DFT results

revTPSS gives Pt3NiGeSi3 (Pm, monoclinic) a near-Fermi-level density of states (DOS, window half-width ≈ 0.2 eV) of 0.288 states/eV per atom.